[PBEsol] BaBi2S3O3 [Cm] (remark: doubtful: the cell and its end members may not have kept one structure): ΔE_mix vs. P-31m BaBi2O6 and P-31m BaBi2S6 = -20.45 meV per atom